Simulation summary

When MoCl5 adsorbed on amorphous SiO2 surface with an OH density of 4.1 nm⁻² (lateral cell area: 1.45 nm²) is calculated with r2SCAN+rVV10 (remark: one patch of a glass that a learned potential made; the slab has a lower form), the shortest Mo–O distance between the molecule and the surface (Mo in the molecule, O in the surface) is 2.28 angstrom, the shortest Cl–H distance between the molecule and the surface (Cl in the molecule, H in the surface) is 2.11 angstrom and the q_Bader of the adsorbed molecule is -0.04 e.
We ran r2SCAN+rVV10 on MoO2Br2 adsorbed on amorphous MoO3 with an OH density of 4.1 nm⁻², as a model of native Mo oxide (lateral cell area: 1.46 nm²) (remark: one patch of a glass that a learned potential made) and found that its shortest Mo–O distance between the molecule and the surface (Mo in the molecule, O in the surface) is 2.37 angstrom, its shortest O–H distance between the molecule and the surface (O in the molecule, H in the surface) is 1.75 angstrom, its maximum relative elongation of the molecule's Mo–O bonds on adsorption is 3 % and its q_Bader of the adsorbed molecule is 0.05 e.